Q: What does HSE06 give for the (11-20) surface of Mg2Zn3S4Te in R3m (7.9 Å film)?
A: The calculated Eg^dir is 3.047 eV.

Q: What does r2SCAN give for Ba3 H8 Ni2 Sr1 in Amm2?
A: The calculated Eg is 0.59 eV.

Q: What does r2SCAN+rVV10 give for the neutral point defect Fᵢ in Mn1 O6 Pb1 Te1 in P312 (27-atom cell, from the pure elements) (remark: not the ground state)?
A: The energy of formation is 0.14 eV.

Task: estimate the r2SCAN+SOC result for Hf substituting for Zr (7-fold site) in Zr5Sn4 in P63/mcm (1 in 20).
Answer: DOS within ~0.4 eV of EF 0.548 states/eV per atom

Task: estimate the r2SCAN result for As4 Fe4 P3 Sb1 in Cm.
Answer: ρ 6.976 g/cm³, average nearest-neighbor distance ⟨dNN⟩ 2.303 angstrom, cell length a 10.40 angstrom, cell parameter along the b axis 5.699 angstrom, length of lattice vector c 7.855 angstrom and conventional unit-cell parameter β 131.0 °

Q: What does PBEsol give for the (010) surface of LaHS2 in P21/m (13.2 Å film)?
A: The IP is 5.59 eV.

Q: What does PBEsol give for the (112̄0) Ba1 F6 V2 surface in P3̄1m (11.0 Å film) (remark: not the ground state)?
A: The EA is 2.43 eV.

Q: What does r2SCAN give for the (112̄0) Au1 Cu1 Pd2 Sn4 surface in P3̄m1 (10.3 Å film)?
A: The average nearest-neighbor distance ⟨dNN⟩ is 2.668 angstrom, the distance between the top and bottom atomic planes of the slab is 8.383 angstrom and the separation of the closest pair of atoms is 2.619 angstrom.

Task: estimate the r2SCAN result for α-GaBr₂.
Answer: volume 32.6 Å³ per atom

Task: estimate the MS-PBEl result for Mn1 Ni1 S4 in C2/m.
Answer: DOS within ~0.2 eV of EF 0.240 states/eV per atom, spin polarization around the Fermi energy -50.68 % and highest spin moment of any atom 2.917 Bohr magnetons

Task: estimate the r2SCAN result for the neutral point defect Vac_Ni (site 2 of 2) in Ge1 Ni3 Pd2 Si3 in Amm2 (36-atom cell).
Answer: DOS within ~0.4 eV of EF 0.353 states/eV per atom

Q: What does MACE-MPA-0 (machine-learned potential) give for the (001) surface of ZrTaO4 in P21/c (5.3 Å film)?
A: The surface energy per unit area is 0.75 J/m2.

Task: estimate the r2SCAN result for the neutral point defect Ca_Ba in ordered Ba₀.₅Ca₀.₅N₂ in C2 (24-atom cell, from the pure elements).
Answer: energy of formation 0.34 eV

Q: What does TM give for Ge2S2SeTe in Pm?
A: The DOS within ~0.4 eV of EF is 0.271 states/eV per atom.

Q: What does r2SCAN give for the (112̄0) Au6 Ba2 Mg1 Si1 surface in R3̄m (13.5 Å film)?
A: The DOS within ~0.2 eV of EF is 0.344 states/eV per atom.

Q: What does r2SCAN give for the point defect Cu_Co (next to 6 Co, 2 Ge and 3 Si) in Co7 Ge3 Si1 in P3m1 (1 in 21) (remark: doubtful: the cells may differ in a second way, such as a distortion that only some of them made, so their differences needn't come from the stated change)?
A: The energy of substitution is 0.22 eV.